{"formula": "LaBiSe", "sg": "P4/nmm", "xc": "r2SCAN+rVV10", "E_form of the lowest-energy stoichiometric antisite pair [eV]": 3.59}
{"formula": "pyrochlore Lu2V2O7", "xc": "r2SCAN+U", "E-modulus [GPa]": 263}